compound  case  method  remark  binding energy Eb of the arsenic 3d5/2 level with respect to the vacuum level of the surface without adsorbates (calibrated to one measured line) [eV]
GaAs(110) (clean surface)  surface As atom (bonded to 3 Ga, and to Zr of the adsorbate; 0.1 Å below the adsorbate-free surface's top heavy atom) beside intact adsorbed ZrCp(NMe2)3, coverage 0.74 per nm²  r2SCAN ΔSCF on r2SCAN+rVV10 geometries  its lab check passed, but had no case like this; its calibration, in a metal, may not carry over  45.33
InAs(110) (clean surface)  surface As atom (bonded to 3 In, and to Hf of the adsorbate; 0.4 Å below the adsorbate-free surface's top heavy atom) beside the adsorbed product of the step HfCl4 → HfCl3* + Cl*, coverage 0.64 per nm²  PBEsol ΔSCF on r2SCAN+rVV10 geometries  its lab check passed, but had no case like this; its calibration, in a metal, may not carry over; the product may have lower forms  45.66